First-principles data

Ra4NaSb3O12 (space group Im-3m) by r2SCAN meta-GGA -> mean Na Bader volume 7.4 Å^3, mean Ra Bader volume 24.8 Å^3, mean Sb Bader volume 9.3 Å^3, mean O Bader volume 13.7 Å^3